DFT results

MACE-MPA-0 (machine-learned potential) gives tetragonal AgIr in P4/mmm (remark: doubtful: the cell and its end members may not have kept one structure) a mixing energy relative to Ir and Ag in the Fm$\bar{3}$m structure of 570.0 meV atom⁻¹.